Calculated properties

With PBEsol + spin-orbit coupling, we obtain for InCuPt2 (P4/mmm) a total e–ph coupling constant of 0.15, a proportion of the total e-ph coupling strength λ carried by the three lowest-lying branches of 48 %, a T_c of 0.00 K, a T_c (anisotropic) of 0.00 K, a Sommerfeld constant γ including the electron-phonon factor (1 + λ) of 2.9 mJ/(K² mol of formula units) and a Fermi-level density of states g(E_F) summed over spin of 0.27 per eV per atom.

With r²SCAN, we obtain for Cu2TbLiP2 (P-3m1) a total e–ph coupling constant of 0.12, a proportion of the total e-ph coupling strength λ carried by the three lowest-lying branches of 27 %, a critical temperature for superconductivity with the 4f electrons treated as nonmagnetic of 0.00 K, a T_c (anisotropic gap, no 4f moments) of 0.00 K, a Sommerfeld constant γ including the electron-phonon factor (1 + λ) of 0.87 mJ/(K² mol of formula units) and a Fermi-level density of states g(E_F) summed over spin of 0.05 per eV per atom.

In experiments on Ta (Im-3m), the electron–phonon coupling constant is 0.65 and the superconducting temperature is 4.483 K (zero magnetic field). With r²SCAN, we obtain for bcc tantalum metal a total e–ph coupling constant of 1.02, a T_c of 8.7 K, a T_c (anisotropic) of 9.0 K, a Tc (McMillan) of 8.8 K, a superconducting transition temperature from the Allen–Dynes formula of 9.2 K and a SC gap of 1.5 meV.

Calculations on CaZnGa3 (I-4m2) with r²SCAN yield a total e–ph coupling constant of 0.33, a proportion of the total e-ph coupling strength λ carried by the three lowest-lying branches of 37 %, a T_c of 0.00 K, a T_c (anisotropic) of 0.00 K, a Sommerfeld constant γ including the electron-phonon factor (1 + λ) of 3.1 mJ/(K² mol of formula units) and a Fermi-level density of states g(E_F) summed over spin of 0.20 per eV per atom.

With r²SCAN, we obtain for La6Mg23C (Fm-3m) a total e–ph coupling constant of 0.56, a proportion of the total e-ph coupling strength λ carried by the three lowest-lying branches of 20 %, a T_c of 1.6 K, a T_c (anisotropic) of 1.7 K, a Tc (McMillan) of 1.9 K and a superconducting transition temperature from the Allen–Dynes formula of 1.9 K.

With r²SCAN, we obtain for Ti2In2N (R-3m) a total e–ph coupling constant of 0.59, a proportion of the total e-ph coupling strength λ carried by the three lowest-lying branches of 14 %, a T_c of 3.5 K, a T_c (anisotropic) of 7.7 K, a Tc (McMillan) of 4.0 K and a superconducting transition temperature from the Allen–Dynes formula of 4.1 K.

With r²SCAN, we obtain for Mg3Pd4Zn (I4/mmm) a total e–ph coupling constant of 0.15, a proportion of the total e-ph coupling strength λ carried by the three lowest-lying branches of 34 %, a T_c of 0.00 K, a T_c (anisotropic) of 0.00 K, a Sommerfeld constant γ including the electron-phonon factor (1 + λ) of 4.9 mJ/(K² mol of formula units) and a Fermi-level density of states g(E_F) summed over spin of 0.22 per eV per atom.

With r²SCAN, we obtain for β-SnLi (I41/amd) a total e–ph coupling constant of 0.45, a proportion of the total e-ph coupling strength λ carried by the three lowest-lying branches of 13 %, a T_c of 0.45 K, a T_c (anisotropic) of 0.47 K, a Tc (McMillan) of 0.53 K and a superconducting transition temperature from the Allen–Dynes formula of 0.54 K.

With PBEsol + spin-orbit coupling, we obtain for NbTe3 (Cmcm) a total e–ph coupling constant of 0.44, a proportion of the total e-ph coupling strength λ carried by the three lowest-lying branches of 20 %, a T_c of 0.41 K, a T_c (anisotropic) of 0.45 K, a Tc (McMillan) of 0.49 K and a superconducting transition temperature from the Allen–Dynes formula of 0.50 K.

Calculations on Cu4Hf3Ge2 (P-62m) with PBEsol + spin-orbit coupling yield a total e–ph coupling constant of 0.30, a proportion of the total e-ph coupling strength λ carried by the three lowest-lying branches of 20 %, a T_c of 0.00 K, a T_c (anisotropic) of 0.00 K, a Sommerfeld constant γ including the electron-phonon factor (1 + λ) of 11 mJ/(K² mol of formula units) and a Fermi-level density of states g(E_F) summed over spin of 0.39 per eV per atom.

Calculations on D019 Ir3Mo with r²SCAN yield a total e–ph coupling constant of 0.40, a proportion of the total e-ph coupling strength λ carried by the three lowest-lying branches of 11 %, a T_c of 0.36 K, a T_c (anisotropic) of 0.39 K, a Tc (McMillan) of 0.40 K and a superconducting transition temperature from the Allen–Dynes formula of 0.41 K.

Calculations on CaGaSn (P63/mmc) with PBEsol + spin-orbit coupling yield a total e–ph coupling constant of 0.14, a proportion of the total e-ph coupling strength λ carried by the three lowest-lying branches of 19 %, a T_c of 0.00 K, a T_c (anisotropic) of 0.00 K, a Sommerfeld constant γ including the electron-phonon factor (1 + λ) of 1.2 mJ/(K² mol of formula units) and a Fermi-level density of states g(E_F) summed over spin of 0.15 per eV per atom.